DFT results

Within DFT (PBE), PtCoRuSi6 [Imm2, No. 44] ((100) in-plane biaxial strain of +0.75%) is found to have a volume per atom of 14.6 Å³ per atom.
Within PET-MAD-S 1.6 (machine-learned potential), indium gallium zinc oxide [R3m, No. 160] (uniaxial strain ε = -1% along [11-20]) is found to have a volume per atom of 11.6 Å³ per atom.
L21 ZnNi2Ge (under 1.5 GPa pressure) was studied in r2SCAN meta-GGA, where its volume per atom equals 11.7 Å³ per atom.
MnMg3O4 [C2/m, No. 12] (uniaxial strain ε = +0.75% along [001]) was studied in rigid-ion Morse (force field), where its volume per atom equals 9.9 Å³ per atom.